Simulation summary

monoclinic NiCr2Se4 (nickel chromium selenide) in #12 was studied in r²SCAN (remark: may be too low, without LO-TO splitting), where its frequency of the highest phonon mode equals 295 cm-1.

Within r²SCAN, monoclinic CuSnF6 (copper tin fluoride) in #15 is found to have a frequency of the highest phonon mode of 645 cm-1, an average phonon frequency of 283 cm-1, a Debye temp. (from avg. phonon frequency) of 542 K, a maximum phonon gap of 0 cm-1, an energy of zero-point lattice vibrations of 52.6 meV per atom and a specific heat at constant volume at 298 K of 0.562 J g⁻¹ K⁻¹.

rhombohedral KTlO2 (potassium thallium oxide) in #166 was studied in r²SCAN, where its frequency of the highest phonon mode equals 449 cm-1, its highest LO phonon frequency at Γ equals 447 cm-1, its average phonon frequency equals 227 cm-1, its Debye temp. (from avg. phonon frequency) equals 436 K, its maximum phonon gap equals 0 cm-1 and its energy of zero-point lattice vibrations equals 42.3 meV per atom.

Experimentally, MgF2 (P42/mnm) has a Debye temperature of 602 K (rutile type, derived from elastic constants). rutile MgF2 in #136 was studied in r²SCAN, where its frequency of the highest phonon mode equals 624 cm-1, its highest LO phonon frequency at Γ equals 624 cm-1, its average phonon frequency equals 326 cm-1, its Debye temp. (from avg. phonon frequency) equals 626 K, its maximum phonon gap equals 0 cm-1 and its energy of zero-point lattice vibrations equals 60.7 meV per atom.

Within r2SCAN+U, tetragonal Mg6ZnCoO8 (magnesium zinc cobalt oxide) in #123 is found to have a frequency of the highest phonon mode of 688 cm-1, a highest LO phonon frequency at Γ of 678 cm-1, an average phonon frequency of 370 cm-1, a Debye temp. (from avg. phonon frequency) of 710 K, a maximum phonon gap of 0 cm-1 and an energy of zero-point lattice vibrations of 68.8 meV per atom.

monoclinic Ag2SiTe3 in #9 was studied in r2SCAN+rVV10, where its frequency of the highest phonon mode equals 390 cm-1, its highest LO phonon frequency at Γ equals 382 cm-1, its average phonon frequency equals 130 cm-1, its Debye temp. (from avg. phonon frequency) equals 250 K, its maximum phonon gap equals 105 cm-1 and its energy of zero-point lattice vibrations equals 24.2 meV per atom.

Within r²SCAN, Ca3Ta2O8 in Cmce is found to have a frequency of the highest phonon mode of 874 cm-1, a highest LO phonon frequency at Γ of 871 cm-1, an average phonon frequency of 348 cm-1, a Debye temp. (from avg. phonon frequency) of 667 K, a maximum phonon gap of 202 cm-1 and an energy of zero-point lattice vibrations of 64.7 meV per atom.

TlSmW2O8 in C2/c was studied in r²SCAN, where its frequency of the highest phonon mode equals 937 cm-1, its highest LO phonon frequency at Γ equals 934 cm-1, its average phonon frequency equals 353 cm-1, its Debye temp. (from avg. phonon frequency) equals 678 K, its maximum phonon gap equals 74 cm-1 and its energy of zero-point lattice vibrations equals 65.7 meV per atom.

rhombohedral ZnSnAs2 (zinc tin arsenide) in #160 was studied in r2SCAN+rVV10 (remark: may be too low, without LO-TO splitting), where its frequency of the highest phonon mode equals 257 cm-1.

Experiment gives CaO (lime, Fm-3m) a Debye temperature of 654 K (from elastic constants). Within r²SCAN, hexagonal CaO (calcium oxide) in #194 is found to have a frequency of the highest phonon mode of 571 cm-1, an average phonon frequency of 295 cm-1, a Debye temp. (from avg. phonon frequency) of 565 K, a maximum phonon gap of 0 cm-1, an energy of zero-point lattice vibrations of 54.8 meV per atom and a specific heat at constant volume at 298 K of 0.746 J g⁻¹ K⁻¹.

In experiments on BeO (P63mc), the zone-centre LO phonon is 1085 cm⁻¹ (wurtzite, single crystal, A1) and the Debye temperature is 1261.8 K (wurtzite, 298 K, from elastic constants, Hill average of single-crystal constants, ultrasonic pulse). Within r²SCAN, bromellite (BeO) is found to have a frequency of the highest phonon mode of 1112 cm-1, a highest LO phonon frequency at Γ of 1112 cm-1, an average phonon frequency of 630 cm-1, a Debye temp. (from avg. phonon frequency) of 1209 K, a maximum phonon gap of 51 cm-1 and an energy of zero-point lattice vibrations of 117.2 meV per atom.

trigonal Cs4Au6S5 (cesium gold sulfide) in #157 was studied in r2SCAN+rVV10, where its frequency of the highest phonon mode equals 357 cm-1, its highest LO phonon frequency at Γ equals 357 cm-1, its average phonon frequency equals 133 cm-1, its Debye temp. (from avg. phonon frequency) equals 255 K, its maximum phonon gap equals 166 cm-1 and its energy of zero-point lattice vibrations equals 24.7 meV per atom.

Within r²SCAN, antifluorite Li2Te is found to have a frequency of the highest phonon mode of 400 cm-1, a highest LO phonon frequency at Γ of 335 cm-1, an average phonon frequency of 214 cm-1, a Debye temp. (from avg. phonon frequency) of 411 K, a maximum phonon gap of 117 cm-1 and an energy of zero-point lattice vibrations of 39.8 meV per atom.

Mn5C2 in C2/c was studied in r²SCAN, where its frequency of the highest phonon mode equals 611 cm-1, its average phonon frequency equals 289 cm-1, its Debye temp. (from avg. phonon frequency) equals 554 K, its maximum phonon gap equals 68 cm-1, its energy of zero-point lattice vibrations equals 53.7 meV per atom and its specific heat at constant volume at 298 K equals 0.489 J g⁻¹ K⁻¹.

Within r²SCAN, SrMnPtO6 in P312 (remark: may be too low, without LO-TO splitting) is found to have a frequency of the highest phonon mode of 673 cm-1.

Within r²SCAN, monoclinic Ca2Mg5Si8O22(OH)2 in #12 is found to have a frequency of the highest phonon mode of 3839 cm-1, an average phonon frequency of 551 cm-1, a Debye temp. (from avg. phonon frequency) of 1056 K, a maximum phonon gap of 2676 cm-1, an energy of zero-point lattice vibrations of 102.4 meV per atom and a specific heat at constant volume at 298 K of 0.799 J g⁻¹ K⁻¹.